crystal & system & theory & remark & surface-normal component of the infrared intensity per cell [km/mol] \\
\hline
(101) surface of α-cristobalite SiO$_2$ with 4.9 Q³ silanols/nm² & band of the O-H stretch of OH bonded to Si (one mode per cell) at the reacting site before the step O-SiMe3* + SiH2(NEt2)2 → O-SiH2(NEt2)* + SiMe3(NEt2) (earlier: SiMe3(NMe2) binds at O-H and loses NMe2 as HNMe2), cell area 1.6 nm² & PBEsol & not checked against measurements & 30 \\
otherwise H-covered Si(001)-2×1 & band of the symmetric C-H stretch of CH3 bonded to Si (one mode per cell) at the reacting site after the step SiH3CH3(g) → SiH3* + CH3* (at the two atoms of one dimer (bare Si and bare Ge)), 2.4 nm² cell & r2SCAN+rVV10 & not checked against measurements; the product may have lower forms & 2.1 \\